DFT results

r2SCAN run on orthorhombic Si₅Sn in Cmmm, #65 finished: D(E) averaged from about 0.2 eV below to about 0.2 eV above E_F = 0.442 states/eV per atom
MN12-SX run on L12 Pt₃Al, -1.6% equibiaxial strain in (110) finished: D(E) averaged from about 0.2 eV below to about 0.2 eV above E_F = 0.467 states/eV per atom, mean magnitude of the group velocity on the Fermi surface = 5.405 10⁵ m/s
PBEsol+U+SOC run on tetragonal YUO₄ in P4/mmm, #123, +0.8% equibiaxial strain in (001) (remark: doubtful) finished: D(E) averaged from about 0.2 eV below to about 0.2 eV above E_F = 0.191 states/eV per atom
PBEsol run on A15 Mo3Sn in Pm-3n finished: D(E) averaged from about 0.2 eV below to about 0.2 eV above E_F = 0.552 states/eV per atom
r2SCAN run on orthorhombic Sb₂O₂Se in Immm, #71, pressure: 1.5 GPa finished: D(E) averaged from about 0.2 eV below to about 0.2 eV above E_F = 0.055 states/eV per atom
BEEF-vdW run on trigonal InGaBi₂ in P3m1, #156 finished: D(E) averaged from about 0.2 eV below to about 0.2 eV above E_F = 0.113 states/eV per atom
AM05 run on trigonal Co₃Zn₂Sn in P3̄m1, #164 finished: D(E) averaged from about 0.2 eV below to about 0.2 eV above E_F = 0.480 states/eV per atom
HSE06 run on tetragonal Y₄InS₃ in I4/mmm, #139 finished: D(E) averaged from about 0.2 eV below to about 0.2 eV above E_F = 0.227 states/eV per atom, polycrystalline shear modulus in the Voigt-Reuss-Hill approximation = 49.17 GPa, VRH Young's modulus = 122.1 GPa, elastic stiffness coefficient c11 = 186.9 GPa, elastic stiffness coefficient c12 = 24.22 GPa, elastic stiffness coefficient c13 = 22.72 GPa
LDA run on hexagonal Nb₆FeBi₂ in P6̄2m, #189, -4.5% equibiaxial strain in (112̄0), other strain components zero finished: D(E) averaged from about 0.2 eV below to about 0.2 eV above E_F = 0.702 states/eV per atom
SCAN run on rhombohedral MgSn₄Se₅ in R3̄m, #166 finished: D(E) averaged from about 0.2 eV below to about 0.2 eV above E_F = 0.025 states/eV per atom
r2SCAN run on CaCuOSe in P4/nmm, on the lattice of CaCuOTe (remark: doubtful) finished: D(E) averaged from about 0.2 eV below to about 0.2 eV above E_F = 0.968 states/eV per atom
r2SCAN run on cubic NbMnPtAl in F4̄3m, #216 finished: D(E) averaged from about 0.2 eV below to about 0.2 eV above E_F = 1.009 states/eV per atom, mean magnitude of the group velocity on the Fermi surface = 3.090 10⁵ m/s, spin polarization near the Fermi level = -40.73 %, maximum atom-resolved spin moment = 3.345 μB
r2SCAN run on tetragonal WPd₆Ga in P4/mmm, #123, +1% equibiaxial strain in (100) finished: D(E) averaged from about 0.2 eV below to about 0.2 eV above E_F = 0.651 states/eV per atom, energy difference ΔE with respect to the unstrained lattice = 2.258 meV atom⁻¹, direction-averaged in-plane stress σ_ip (positive for tension) = 2.413 GPa
LDA run on monoclinic RbKCo₄Te₄ in C2/m, #12, without spin polarization finished: D(E) averaged from about 0.2 eV below to about 0.2 eV above E_F = 1.048 states/eV per atom
r2SCAN run on cubic nickel monoaluminide in P2₁3, #198 finished: D(E) averaged from about 0.2 eV below to about 0.2 eV above E_F = 0.334 states/eV per atom, ΔE relative to the CsCl-type structure = 37.73 meV atom⁻¹
r2SCAN run on monoclinic NbW₂Mo₄ in C2/m, #12, uniaxial [001] strain of -0.8% finished: D(E) averaged from about 0.2 eV below to about 0.2 eV above E_F = 0.449 states/eV per atom, tension-positive uniaxial stress = -2.455 GPa
r²SCAN+SOC run on cubic neptunium dihydride in Fm3̄m, #225, +2.4% equibiaxial strain in (001) (remark: not the ground state) finished: D(E) averaged from about 0.2 eV below to about 0.2 eV above E_F = 0.929 states/eV per atom, maximum atom-resolved spin moment = 3.328 μB, magnitude of the largest atomic orbital magnetic moment = 1.452 μB
HSE06 run on hexagonal tantalum diphosphide in P6/mmm, #191 finished: D(E) averaged from about 0.2 eV below to about 0.2 eV above E_F = 0.498 states/eV per atom, mean magnitude of the group velocity on the Fermi surface = 8.736 10⁵ m/s
PBEsol run on cubic CsTlRuF₆ in F4̄3m, #216 (remark: doubtful: the average over energy may be far from the value at the Fermi level itself, and can even change the other way) finished: D(E) averaged from about 0.2 eV below to about 0.2 eV above E_F = 0.903 states/eV per atom
optB86b-vdW run on Ir6Pt in C2/m finished: D(E) averaged from about 0.2 eV below to about 0.2 eV above E_F = 0.984 states/eV per atom
LDA run on rhombohedral TiZrCN in R3m, #160, uniaxial [11̄00] strain of -2.4% finished: D(E) averaged from about 0.2 eV below to about 0.2 eV above E_F = 0.311 states/eV per atom, mean magnitude of the group velocity on the Fermi surface = 6.455 10⁵ m/s
r²SCAN+rVV10 run on tetragonal Nb₈Re in I4/mmm, #139 finished: D(E) averaged from about 0.2 eV below to about 0.2 eV above E_F = 1.075 states/eV per atom
LDA run on cubic Ti₃Sn in Pm3̄m, #221, -0.8% equibiaxial strain in (001) (remark: doubtful: the average over energy may be far from the value at the Fermi level itself, and can even change the other way) finished: D(E) averaged from about 0.2 eV below to about 0.2 eV above E_F = 1.435 states/eV per atom
vdW-DF2 run on rhombohedral Al₂B₃N₃P₂ in R3m, #160 finished: D(E) averaged from about 0.2 eV below to about 0.2 eV above E_F = 0.130 states/eV per atom